* Cd5SrZn2 in Immm: r²SCAN α_sol (flat surface) 28 %, plasmonic quality factor −ε_1/ε_2 at 532 nm 0.75, R(532 nm) 67 %, daylight transmittance at a film thickness of 10 nm 25 %, reflectance contrast between polarisations at 532 nm 15 points